Computed values

a-InGaZnO4 at a low density of 4.75 g/cm³, O atom (bonded to 2 In, 1 Ga and 1 Zn at 1.86 to 2.56 Å), defect-free quenched configuration #3
functional: HSE06 on r²SCAN geometries
remark: such values missed their lab check; a learned potential made the glass; the sign means little, as η is near 1
quadrupole coupling C_Q of ¹⁷O: -3.24 MHz